Computed values

Q: What does TASK give for CaNaP in F-43m, no. 216 (remark: doubtful)?
A: The hole effective mass (harmonic mean over directions) is 3.619 m_0.

Task: estimate the DFT (PBEsol) result for ScAl4N5 in Immm.
Answer: hole effective mass (harmonic mean over directions) 0.498 m_0